DFT results

* In5N2P3 (R3m, no. 160): r2SCAN meta-GGA computed E_g 0.00 eV